tristrontium tungstate (Sr3WO6) (C2/m); r2SCAN shifted to the HSE06 gap; refractive index at 589 nm (along b): 2.02; refractive index at 589 nm (at 22° from a): 2.03; refractive index at 589 nm (at 56° from c): 2.05
KPb2Cl6 (P42/mnm); r2SCAN+rVV10; nearest neighbours (Pb–Cl): 2.76 Å; nearest neighbours (K–Cl): 3.02 Å
intermetallic RhPt5 (P4/mmm); r²SCAN; plasma frequency: 6.40 eV; rms Fermi velocity: 3.98 ×10⁵ m/s; resistivity times mean free path: 5.54 ×10⁻¹⁶ Ω m²; lowest plasma frequency: 5.49 eV; highest plasma frequency: 6.81 eV; resistivity times mean free path along best axis: 4.80 ×10⁻¹⁶ Ω m²
Zn2Ir2Co2TaZr (P-4m2); r²SCAN; nearest neighbours (Ir–Zn): 2.62 Å; nearest neighbours (Ta–Ir): 2.62 Å; nearest neighbours (Co–Zn): 2.63 Å; nearest neighbours (Ta–Co): 2.63 Å; nearest neighbours (Zr–Co): 2.70 Å
LaZr2 (Cmcm); r²SCAN; permittivity at 633 nm (ε1): -8.9; permittivity at 633 nm (ε2): 26
Ru3Al2B2 (ruthenium aluminum boride) (Cmmm); r²SCAN; states at the Fermi level per eV per atom of its element (Ru 4d): 0.64; states at the Fermi level per eV per atom of its element (Al 3p): 0.082; states at the Fermi level per eV per atom of its element (B 2p): 0.14
TlKTeF6 (P-31c); r²SCAN; volume: 21 Å³/atom
Na3Ce2NpS6 (sodium cerium neptunium sulfide) (C2/m); r²SCAN; energy of formation: -2.0 eV/atom